According to PET-OMat-S (machine-learned potential), Fe5WSi4 [P4/mmm] has a lowest optical phonon at the zone centre (negative if imaginary) of 76.97 cm⁻¹.